r2SCAN run on hexagonal Cm6NiSi2 in #189 finished: shear modulus = 23 GPa, Young's modulus = 60 GPa
r²SCAN+U run on monoclinic Cu2Mg3MnV4O16 in #12 finished: shear modulus = 58 GPa, Young's modulus = 150 GPa
r2SCAN run on monoclinic CsRbSc6In6(NO2)2F40 in #6 finished: shear modulus = 29 GPa, Young's modulus = 72 GPa
PBEsol run on trigonal LiCaGe3 in #164 finished: shear modulus = 26 GPa, Young's modulus = 67 GPa
r²SCAN+U run on sarcopside-type nickel(II) phosphate finished: shear modulus = 63 GPa, Young's modulus = 160 GPa
r2SCAN run on cubic LAO in #221 finished: shear modulus = 144 GPa, Young's modulus = 352 GPa
r2SCAN run on B2 PdIn finished: shear modulus = 35.1 GPa, Young's modulus = 96.8 GPa
r²SCAN+rVV10 run on Sc5Si2Bi2 in Cmce finished: shear modulus = 45.7 GPa, Young's modulus = 114 GPa
r²SCAN+rVV10 run on monoclinic RhBi2 in #14 finished: shear modulus = 46 GPa, Young's modulus = 120 GPa
r2SCAN run on monoclinic GdSbO3 in #11 finished: shear modulus = 32 GPa, Young's modulus = 79 GPa
r²SCAN+rVV10 run on orthorhombic NiGa2Nb8Te8 in #23 finished: shear modulus = 25 GPa, Young's modulus = 62 GPa
PBEsol run on MgScNb3VN6 in P6322 finished: shear modulus = 191 GPa, Young's modulus = 466 GPa
r2SCAN run on rhombohedral CoSn in #166 finished: shear modulus = 22 GPa, Young's modulus = 57 GPa
r2SCAN run on Na2NiSiO4 in P2/m finished: shear modulus = 93 GPa, Young's modulus = 231 GPa
r²SCAN+U+rVV10 run on PbScO(BO3) in Pnma finished: shear modulus = 37.9 GPa, Young's modulus = 98 GPa
r²SCAN+rVV10 run on trigonal In2UO6 in #150 finished: shear modulus = 47 GPa, Young's modulus = 128 GPa
r2SCAN run on β-iron monoboride finished: shear modulus = 165 GPa, Young's modulus = 402 GPa; vs measured: Young's modulus = 343 GPa (298 K)
r²SCAN+rVV10 run on rhombohedral HgCdTeSe in #160 finished: shear modulus = 13 GPa, Young's modulus = 37 GPa
r²SCAN+U run on Co2VO4 in Cm finished: shear modulus = 41 GPa, Young's modulus = 115 GPa
r²SCAN+rVV10 run on marcasite-type osmium diphosphide finished: shear modulus = 174 GPa, Young's modulus = 416 GPa
r2SCAN run on orthorhombic Co5Ni6Al in #47 finished: shear modulus = 97 GPa, Young's modulus = 253 GPa
r2SCAN run on K2PdH4 in I4/mmm finished: shear modulus = 8 GPa, Young's modulus = 22 GPa
r²SCAN+rVV10 run on tetragonal RbNaLiMn3P3 in #99 finished: shear modulus = 28 GPa, Young's modulus = 68 GPa
r²SCAN+D4 run on rhombohedral Bi2GeSe4 in #166 finished: shear modulus = 18 GPa, Young's modulus = 45 GPa